First-principles data

| Compound | Space group | System | Method | Remark | Isotropic ⁶⁹Ga hyperfine coupling a [MHz] | Axial ⁶⁹Ga hyperfine coupling b (A∥ = a + 2b) [MHz] |
|---|---|---|---|---|---|---|
| hexagonal gallium nitride | - | substitutional Fe on the Ga site complexed with a Ga-site vacancy, charge -2, spin 3, about C1 symmetry, nucleus: Ga with 4 N at 1.90 to 1.96 Å, 3.17 Å from the atom with the most spin | DD-PBE0 on HSE06 geometries | the isotropic part lacks core polarization | -8.41 | 1.12 |
| beta-gallium oxide | C2/m, #12 | native O interstitial complexed with a native O interstitial, charge -1, spin 1/2, about Ci symmetry, nucleus: Ga with 6 O at 1.93 to 2.13 Å, 2.6 Å from the atom with the most spin, mean of 2 alike | DFT-HSE06 | this charge is never the stable one; the isotropic part lacks core polarization | -4.48 | 0.87 |